Computed values

CrVAsO<sub>6</sub> (space group P4<sub>2</sub>nm), (1 0 0) surface plane, outermost layer 3 O, subsurface CrVAs
functional: r2SCAN+U
sphere-integrated magnetisation of the outermost chromium atoms: 2.35 Bohr magnetons
sphere-integrated magnetisation of the outermost vanadium atoms: 0.71 Bohr magnetons

InV<sub>2</sub>O<sub>5</sub> (space group Cmcm), (1 0 0) surface plane, outermost layer InV<sub>2</sub>O<sub>5</sub>, subsurface InV<sub>2</sub>O<sub>5</sub>
functional: r²SCAN
sphere-integrated magnetisation of the outermost vanadium atoms: 1.33 Bohr magnetons

L12 VPd<sub>3</sub>, (1 1 0) surface plane, outermost layer a half-occupied layer of VPd, subsurface 2 Pd
functional: r²SCAN
sphere-integrated magnetisation of the outermost vanadium atoms: 2.19 Bohr magnetons

BaSrMnSe<sub>3</sub> (space group Pnma), (1 0 1) surface plane, outermost layer Sr, subsurface 2 Se and BaSe
functional: r2SCAN+rVV10
sphere-integrated magnetisation of the outermost manganese atoms: 4.12 Bohr magnetons

perovskite KNiF<sub>3</sub> (space group Pm-3m), (2 1 0) surface plane, outermost layer a half-occupied layer of KF, subsurface NiF<sub>2</sub>
functional: r2SCAN+U
sphere-integrated magnetisation of the outermost nickel atoms: 1.66 Bohr magnetons

Mn5Co6Ga (space group Cmmm), (100) surface, ending in Mn5Co6Ga over Mn5Co6Ga
functional: r²SCAN
sphere-integrated magnetisation of the outermost manganese atoms: 3.52 Bohr magnetons
sphere-integrated magnetisation of the outermost cobalt atoms: 1.71 Bohr magnetons

LaMgGe (space group P4/nmm), (101) surface, ending in La over Mg
functional: r²SCAN
sphere-integrated magnetisation of the outermost lanthanum atoms: 0.39 Bohr magnetons

YMg<sub>2</sub>Co (space group P-1), (0 0 1) surface plane, outermost layer Mg, subsurface Mg and Y
functional: r²SCAN
sphere-integrated magnetisation of the outermost cobalt atoms: 1.23 Bohr magnetons

YbNi (space group Pnma), (210) surface, ending in Ni over Yb
functional: r²SCAN
sphere-integrated magnetisation of the outermost ytterbium atoms: 0.25 Bohr magnetons

BaMnSb2 (space group I4/mmm), (101) surface, ending in half a plane of Sb over Sb and Mn
functional: r2SCAN+rVV10
sphere-integrated magnetisation of the outermost manganese atoms: 4.14 Bohr magnetons

MgNbF6 (space group C2/m), (021) surface, ending in half a plane of F over half a plane of Mg, F, half a plane of F and Nb
functional: r²SCAN
sphere-integrated magnetisation of the outermost niobium atoms: 0.42 Bohr magnetons

Sr2CoSbO6 (space group C2/m), (001) surface, ending in half a plane of Co over O
functional: r2SCAN+U
sphere-integrated magnetisation of the outermost cobalt atoms: 2.64 Bohr magnetons